Simulation summary

Q: What does SG4 give for vanadium substituting for tantalum (site 3 of 3) in Ta5Mo4 (P-3m1) (1 in 20)?
A: The near-Fermi-level density of states (DOS, window half-width ≈ 0.4 eV) is 0.829 states/eV per atom.

Task: estimate the DFT-PBEsol result for a neutral Zr-on-Co antisite in Zr4CoCu3 (Pmm2) (32-atom cell).
Answer: near-Fermi-level density of states (DOS, window half-width ≈ 0.4 eV) 1.031 states/eV per atom

Q: What does DFT-PBEsol give for nitrogen substituting for carbon (N_{C}) (site 1 of 2) in Ta4GaC3 (P6_3/mmc) (5.56% N)?
A: The near-Fermi-level density of states (DOS, window half-width ≈ 0.4 eV) is 0.305 states/eV per atom.

Q: What does DFT (LDA) give for arsenic substituting for nitrogen (As_{N}) (next to 2 Nb and 3 Ta) in TaNbN2 (P321) (1 in 18)?
A: The near-Fermi-level density of states (DOS, window half-width ≈ 0.4 eV) is 0.170 states/eV per atom.

Task: estimate the DFT-r2SCAN result for lead substituting for platinum (Pb_{Pt}) in Cu3Au-type PtCu3 (1 in 8).
Answer: near-Fermi-level density of states (DOS, window half-width ≈ 0.4 eV) 0.291 states/eV per atom

Q: What does mBEEF give for RuCo5Cu2 (P-6m2)?
A: The near-Fermi-level density of states (DOS, window half-width ≈ 0.4 eV) is 0.828 states/eV per atom, the spin polarization P close to the Fermi level is -45.09 % and the largest local magnetic moment (spin contribution) is 1.826 μ_B.

Q: What does DFT-r2SCAN give for the neutral silicon vacancy (V_{Si}) (site 1 of 3) in Ge2Si3C5 (Imm2) (50-atom cell)?
A: The near-Fermi-level density of states (DOS, window half-width ≈ 0.4 eV) is 0.150 states/eV per atom.

Q: What does DFT-PBEsol give for a neutral copper antisite on the indium site (Cu_{In}) in Pd2CuIn (I4/mmm) (32-atom cell)?
A: The near-Fermi-level density of states (DOS, window half-width ≈ 0.4 eV) is 0.283 states/eV per atom.

Q: What does DFT-HSE06 give for a neutral Al vacancy in YSc2Al (P4/mmm) (32-atom cell)?
A: The near-Fermi-level density of states (DOS, window half-width ≈ 0.4 eV) is 1.120 states/eV per atom.

Task: estimate the AM05 result for silicon substituting for arsenic (Si_{As}) in YPt5As (P4/mmm) (1 in 4).
Answer: near-Fermi-level density of states (DOS, window half-width ≈ 0.4 eV) 0.237 states/eV per atom

Q: What does vdW-DF3-opt2 give for B2 RuAl (Pm-3m)?
A: The near-Fermi-level density of states (DOS, window half-width ≈ 0.4 eV) is 0.769 states/eV per atom.

Q: What does DFT-HSE06 give for a neutral sulfur antisite on the tellurium site (S_{Te}) in Pt2S2SeTe (P2/m) (24-atom cell)?
A: The near-Fermi-level density of states (DOS, window half-width ≈ 0.4 eV) is 0.044 states/eV per atom.

Q: What does DFT-r2SCAN give for Sn substituting for Sb in La2YSb2 (P4/mbm) (1 in 16)?
A: The near-Fermi-level density of states (DOS, window half-width ≈ 0.4 eV) is 0.810 states/eV per atom.

Q: What does r2SCAN+rVV10 give for bismuth substituting for molybdenum (Bi_{Mo}) in TaWMo2Se8 (P-6m2) (1 in 6)?
A: The near-Fermi-level density of states (DOS, window half-width ≈ 0.4 eV) is 0.280 states/eV per atom.

Q: What does DFT-HSE06 give for Sc2Fe3Al (P63/mmc)?
A: The near-Fermi-level density of states (DOS, window half-width ≈ 0.4 eV) is 0.518 states/eV per atom, the spin polarization P close to the Fermi level is -18.09 % and the largest local magnetic moment (spin contribution) is 2.727 μ_B.

Task: estimate the r2SCAN+SOC result for LaPd8Cu4 (C2/m).
Answer: near-Fermi-level density of states (DOS, window half-width ≈ 0.4 eV) 0.681 states/eV per atom